Simulation summary

InGaZnO₄ (amorphous), O atom (bonded to 1 In, 1 Ga and 1 Zn; 2.97 Å from the defect) at an O vacancy holding one H (charge -1; as H on metal; the missing O was bonded to 2 Ga and 2 Zn; nearest metals Zn at 2.0 Å, Ga at 2.0 Å, Zn at 2.0 Å, Ga at 2.4 Å and Zn at 3.3 Å) by HSE06 on r²SCAN geometries (remark: such values missed their lab check; a learned potential made the glass; metals trap two of the electrons, and in HSE06 such forms are almost never as stable as charge +1) => ¹⁷O NMR quadrupolar coupling parameter C_Q 5.09 MHz